Within r2SCAN+U, monoclinic CrO8TlV3 in #8 is found to have a mean atomic volume of 11 Å^3/atom.